{"compound": "ferroelectric Pca2_1 Hf₀.₅Zr₀.₅O₂(001) film sandwiched between Mo(110) electrodes under short-circuit conditions", "system": "8 cation planes thick, ordered alloy, bcc Mo strained to fit the film, abrupt single-domain model, polarization counted from cubic fluorite, with 1/2 O added for each outermost cation at its top interface, polarized toward the top interface", "method": "PBEsol on r2SCAN+rVV10 geometries", "remark": "not checked against measurements", "Ez in the film (+z along the out-of-plane polarization) [MV/cm]": 0.0}